Calculated properties

* free-standing Hf$_{0.5}$Zr$_{0.5}$O$_{2}$ slab (parent phase: monoclinic P21/c, orientation: (010), cation layers: 6), clean surfaces, Hf and Zr occupying alternate lattice planes: r²SCAN+rVV10 (remark: not checked against measurements) mid-film cation–anion polar displacement (in-plane magnitude) 0.050 angstrom, magnitude of the relative cation–anion displacement along the surface normal in the middle of the slab 0.006 angstrom
* a free-standing (100) film of 8 cation layers cut from tetragonal (P42/nmc) ZrO2, indexed on a 3.6 × 3.6 × 5.2 Å cell, with 3 × (O replaced by 2 F) on each face per 37 Å² cell: r²SCAN+rVV10 (remark: not checked against measurements; it may have no barrier to the lower form; only metastable) mid-film cation–anion polar displacement (in-plane magnitude) 0.065 angstrom, magnitude of the relative cation–anion displacement along the surface normal in the middle of the slab 0.026 angstrom
* free-standing HfO$_{2}$ slab (parent phase: monoclinic P21/c, orientation: (010), cation layers: 4), clean surface: r²SCAN+rVV10 (remark: not checked against measurements; it may have no barrier to the lower form; only metastable) mid-film cation–anion polar displacement (in-plane magnitude) 0.079 angstrom, magnitude of the relative cation–anion displacement along the surface normal in the middle of the slab 0.000 angstrom